Calculated properties

SrCu2Ge2 (I4/mmm), using the LaCu2Ge2 cell parameters; PBEsol; product of resistivity and electron mean free path along the c direction 9.960 10⁻¹⁶ Ω m²
CsAs4F13 (I-4); HSE06@PBE; calculated smallest direct gap 7.090 eV
ZrTi3O8 (C222), -1.2% biaxial strain in the (100) plane; rigid-ion Morse (force field); volume per atom 12 Å^3/atom
La2FeAlO6 (P4/mmm); PET-OMat-S (machine-learned potential); volume per atom 11 Å^3/atom
SnPtS4 (C2/m); r²SCAN; electron effective mass m* 0.45 m_e
Sc3In2AlN6 (P3m1); PET-OMAD-S (machine-learned potential); elastic stiffness c44 114.2 GPa; ν_VRH 0.228; vL (polycrystal) 7.806 km s⁻¹; transverse acoustic velocity vT in polycrystalline form 4.631 km s⁻¹; elastic-constant Debye temperature TD 683.7 K
wurtzite magnesium sulphide (P6_3mc), (0001) in-plane biaxial strain of +1.6%, no out-of-plane cell relaxation; PBEsol; average distance from each atom to its closest neighbor 2.473 angstrom; d_min(S–first shell) 2.473 angstrom; longest S bond length in the first coordination shell 2.474 angstrom
iron(III) vanadate-II; AM05+U (remark: not the ground state); magnetic moment 0.8 μB per atom
SnSiO4 (P-42_1m), -0.75% (001) biaxial strain; PBE; electron effective mass m* 0.26 m_e
tin(IV) selenide (SnSe2), nanosheet, in-plane strain: +2%, biaxial; PBEsol+D3(BJ); ionization potential (IP) 6.3 eV
MgSn5O6 (Cm), pressure: 10 GPa; r2SCAN+D3(BJ); volume per atom 14 Å^3/atom
MgZnSSe (P3m1); HSE06@PBE; calculated smallest direct gap 2.932 eV